[CCSD(T) with measured sublimation enthalpies] the reaction Ru(CH2CHCHCH2)(PhEt)(g) + 2 CH3OH(g) → Ru(s) + 6 C2H4(g) + 2 CO(g), PhEt: ethylbenzene: Δ_rH(298 K) = 3.03 eV
[ωB97M(2) with measured sublimation enthalpies] the reaction Ir(cod)Cp(g) + 1/2 CH3OH(g) → Ir(s) + cod(g) + CpH(g) + 1/2 HCHO(g), cod: 1,5-cyclooctadiene (remark: the same calculation in ωB97M-V missed its lab check): Δ_rH(298 K) = 1.51 eV
[ωB97M-V with measured sublimation enthalpies] reaction 1/2 [CoCl2]2(g) + 2 SiH(CH3)3(g) → Co(s) + 2 SiCl(CH3)3(g) + H2(g) (remark: this method missed its lab check): Δ_rH(298 K) = -2.39 eV
[CCSD(T) with measured sublimation enthalpies and rev-vdW-DF2's formation energy of the solid] the reaction NiCl2(g) + 3 SiH2I2(g) → NiSi(s) + 1/2 SiCl4(g) + 3/2 SiI4(g) + 3 H2(g): Δ_rH(298 K) = -4.01 eV
[ωB97M-V with measured sublimation enthalpies and rev-vdW-DF2's formation energy of the solid] reaction 5 Mo(CO)6(g) + Si3H8(g) -> Mo5Si3(s) + 30 CO(g) + 4 H2(g), per formula unit of Mo5Si3 (remark: this method missed its lab check): Δ_rH(298 K) = 6.94 eV
[ωB97M(2) with measured sublimation enthalpies] reaction WH2Cp2(g) + 1/4 CH3CH(CH3)OH(g) → W(s) + 7/2 CH3CCH(g) + 1/4 CO(g) (remark: the same calculation in ωB97M-V missed its lab check): Δ_rH(298 K) = 5.02 eV
[ωB97M-V with measured sublimation enthalpies and rev-vdW-DF2's formation energy of the solid] the reaction Ti(C6H6)2(g) + 4 SiH2I2(g) → TiSi2(s) + 2 C6H6(g) + 2 SiHI3(g) + 2 H2(g) + 2 HI(g) (remark: this method missed its lab check): Δ_rH(298 K) = -1.52 eV
[ωB97M-V with measured sublimation enthalpies] reaction 2 Cu(hfac)(vtms)(g) → Cu(s) + Cu(hfac)2(g) + 2 vtms(g), hfac: hexafluoroacetylacetonate, vtms: vinyltrimethylsilane, SiC5H12 (remark: this method missed its lab check): Δ_rH(298 K) = 0.63 eV
[ωB97M-V with measured sublimation enthalpies] reaction MoCp2Cl2(g) + 1/2 Si2H6(g) → Mo(s) + 2 CpH(g) + SiCl2(g) + 1/2 H2(g) (remark: this method missed its lab check): Δ_rH(298 K) = 0.20 eV
[ωB97M(2) with measured sublimation enthalpies] reaction Rh(cod)Cp(g) + 5/4 CH3OH(g) → Rh(s) + 13/8 cod(g) + 5/4 HCHO(g), cod: 1,5-cyclooctadiene (remark: the same calculation in ωB97M-V missed its lab check): Δ_rH(298 K) = 1.04 eV
[ωB97M-V with measured sublimation enthalpies] reaction Ni(tmeda)Cl2(g) + HCOOH(g) → Ni(s) + tmeda(g) + CO2(g) + 2 HCl(g), tmeda: tetramethylethylenediamine (remark: this method missed its lab check): Δ_rH(298 K) = 1.08 eV
[ωB97M(2) with measured sublimation enthalpies and rev-vdW-DF2's formation energy of the solid] reaction 5 Al(CH3CH(CH2)CH3)3(g) + NiCp2(g) → NiAl3(s) + 2 Al(CH3CH(CH2)CH3)2Cp(g) + 11 CH3C(CH2)CH3(g) + 11/2 H2(g) (remark: the same calculation in ωB97M-V missed its lab check): Δ_rH(298 K) = 5.34 eV